Simulation summary

MACE-MPA-0+D3(BJ) (machine-learned potential) predicts that Hf2ZrS3Se3 [P3m1] (at 0.5 GPa) (remark: without LO-TO splitting) has a maximum zone-center phonon frequency (no LO-TO splitting) of 320 cm⁻¹.
B3LYP gives CdTiSeO6 [P312, trigonal] (remark: without LO-TO splitting) a maximum zone-center phonon frequency (no LO-TO splitting) of 702 cm⁻¹.
SevenNet-0 (machine-learned potential) predicts that Zr4TiMoN6 [P3m1, trigonal] (remark: without LO-TO splitting) has a maximum zone-center phonon frequency (no LO-TO splitting) of 501 cm⁻¹.
DFT-PBEsol predicts that CaSnO3 (calcium tin oxide) [Cmcm, orthorhombic] (remark: without LO-TO splitting) has a maximum zone-center phonon frequency (no LO-TO splitting) of 667 cm⁻¹.
MACE-MPA-0 (machine-learned potential) gives BaY2O2 [I4/mmm, tetragonal] (remark: without LO-TO splitting) a maximum zone-center phonon frequency (no LO-TO splitting) of 429 cm⁻¹.
DFT-r2SCAN gives ordered Zn0.5Cd0.5S [I-42d, tetragonal] (remark: without LO-TO splitting) a maximum zone-center phonon frequency (no LO-TO splitting) of 316 cm⁻¹.
DFT-PBEsol predicts that SrReGe [P4/nmm, tetragonal] (remark: without LO-TO splitting) has a maximum zone-center phonon frequency (no LO-TO splitting) of 246 cm⁻¹.
PET-OMat-S (machine-learned potential) predicts that Ag2Rh3Zn [P4/mmm, tetragonal] (same cell size and shape as Ag2Cu3Zn) (remark: without LO-TO splitting) has a maximum zone-center phonon frequency (no LO-TO splitting) of 263 cm⁻¹.
DFT-r2SCAN gives Zr5Ir [Cmmm, orthorhombic] (remark: without LO-TO splitting) a maximum zone-center phonon frequency (no LO-TO splitting) of 198 cm⁻¹.
DFT-r2SCAN gives Rb2TlPO4 [I-42m, tetragonal] (remark: without LO-TO splitting) a maximum zone-center phonon frequency (no LO-TO splitting) of 975 cm⁻¹.
HSE06+D3 predicts that YSI [Pmmn, orthorhombic] (remark: without LO-TO splitting) has a maximum zone-center phonon frequency (no LO-TO splitting) of 315 cm⁻¹.
DFT-HSE06 gives B19 MoRh [Pmma, orthorhombic] (under uniaxial strain of +2.4% in the [010] direction, other dimensions fixed) (remark: without LO-TO splitting) a maximum zone-center phonon frequency (no LO-TO splitting) of 218 cm⁻¹.